DFT results

* Ba3As2P (P-62m, no. 189): r2SCAN meta-GGA energy of formation -1.29 eV/atom